splitting of surface-bound N2H4 into 2 surface-bound NH2 fragments on molybdenum(110) with a pre-existing oxygen coverage of 8.0 atoms per nm², A = 1.12 nm² by r²SCAN+rVV10//rev-vdW-DF2 (remark: the same calculation in rev-vdW-DF2 missed its lab check on clean surfaces' barriers; any barrier to entering the layer is left out) -> Ea,app (from the gas-phase reactant) -1.23 eV
reaction Ru(PhEt)(chd)* → Ru(cyclo[C(CHCH3)CHCHCHCHCH])(chd)* + H* on Ru(0001) precovered with 1.3 PhEt per nm², 1.59 nm² cell, PhEt: ethylbenzene, chd: 1,3-cyclohexadiene by rev-vdW-DF2 (remark: this method missed its lab check on clean surfaces' barriers; any barrier to entering the layer is left out) -> Ea,app (from the gas-phase reactant) -0.90 eV